Computed values

Crystal & System & Theory & Remark & Monolayer thickness (from the uncoated surface's top atom to the molecules', not counting H) [Å] \\
\hline
bare Mo(110) substrate & ordered monolayer of the carboxylic acid C12H24O2 (R-COOH → RCOO* + ½ H2, R = undecyl), 3.58 molecules/nm², 1 per cell & rev-vdW-DF2 & this kind of calculation missed its lab check; a carboxylate has bent over, and binds through its carbon too & 11.2 \\
bare Ru(0001) substrate & ordered monolayer of the thiol C8H18S (R-SH → RS* + ½ H2, R = octyl), 3.97 molecules/nm², 1 per cell & rev-vdW-DF2 & this kind of calculation missed its lab check & 9.2 \\
bare Ta(110) substrate & ordered monolayer of the carboxylic acid C13H26O2 (R-COOH → RCOO* + ½ H2, R = dodecyl), 3.72 molecules/nm², 2 per cell & rev-vdW-DF2 & this kind of calculation missed its lab check; a carboxylate has bent over, and binds through its carbon too & 12.8 \\
(101) surface of α-cristobalite SiO2 with a single-silanol density of 4.9 nm⁻² & ordered monolayer of the silanetriol C2H8O3Si (O-H* + R-Si(OH)3 → O-Si(OH)2R* + H2O, R = ethyl), 2.45 molecules/nm², 1 per cell & rev-vdW-DF2 & this kind of calculation missed its lab check; the silanes aren't cross-linked & 2.6 \\
bare Cu(111) substrate & ordered monolayer of the phosphonic acid C2H7O3P (R-PO(OH)2 → RPO3H* + ½ H2, R = ethyl), 3.64 molecules/nm², 1 per cell & rev-vdW-DF2 & this kind of calculation missed its lab check & 4.5 \\
bare W(110) substrate & ordered monolayer of the alcohol C12H26O (R-OH → RO* + ½ H2, R = dodecyl), 4.04 molecules/nm², 2 per cell & rev-vdW-DF2 & this kind of calculation missed its lab check & 12.6 \\
HfO2(-111) (monoclinic, clean surface) & ordered monolayer of the thiol C11H24OS (R-SH → RS* + H*, R = 11-hydroxyundecyl, H* on a surface anion), 4.58 molecules/nm², 2 per cell & rev-vdW-DF2 & this kind of calculation missed its lab check; protons moved, so the layer isn't quite the equation's product & 13.1 \\
clean α-Al2O3(0001) surface & ordered monolayer of the alcohol C4H10O (R-OH → RO* + H*, R = butyl, H* on a surface anion), 2.56 molecules/nm², 1 per cell & rev-vdW-DF2 & this kind of calculation missed its lab check & 3.4 \\
clean Cu2O(111) & ordered monolayer of the alcohol C10H5F17O (R-OH → RO* + H*, R = 1H,1H,2H,2H-perfluorodecyl, H* on a surface anion), 2.15 molecules/nm², 2 per cell & rev-vdW-DF2 & this kind of calculation missed its lab check; a non-stoichiometric surface may be more stable; protons moved, so the layer isn't quite the equation's product; includes a rearrangement of the surface & 8.9 \\
bare Co(0001) & ordered monolayer of the amine C4H11N (R-NH2 → RNH2*, R = butyl), 3.81 molecules per nm², 1 per cell & rev-vdW-DF2 & this kind of calculation missed its lab check & 5.1 \\
TiO2 (anatase, (101) surface, no adsorbates) & ordered monolayer of the thiol C6H6S (R-SH → RS* + H*, R = phenyl, H* on a surface anion), 3.45 molecules/nm², 2 per cell & rev-vdW-DF2 & this kind of calculation missed its lab check & 4.4 \\
clean TiN(100) & ordered monolayer of the phosphonic acid C12H11O3P (R-PO(OH)2 → RPO3H* + ½ H2, R = biphenyl-4-yl), 3.2 molecules/nm², 2 per cell & rev-vdW-DF2 & this kind of calculation missed its lab check & 9.9 \\